Computed values

glassy HfO2, reaction Hf-O + HF → Hf-F + H-O of one molecule with one Hf-O bond, final state of the reaction at one typical site: 2.01 Å bond, attacked Hf with 5 O neighbors, leaving O with 3 Hf neighbors, angles to the bond 104° and 137° by r2SCAN+rVV10 (remark: a learned potential made the glass; other bonds change too; the molecule splits at another bond first; the attacked bond doesn't fully break) → net Bader charge of the hafnium atom under attack 2.66 e, net Bader charge on the departing O -1.32 e, net Bader charge on the reacting molecule's F -0.76 e, Bader charge of the transferred hydrogen 0.61 e